F12 K2 Mn1 Re1 [R$\bar{3}$m] was studied in DFT (r2SCAN) (remark: doubtful), where its mixing enthalpy with respect to R$\bar{3}$m KReF$_6$ and R$\bar{3}$m KMnF$_6$ equals -92.52 meV/atom.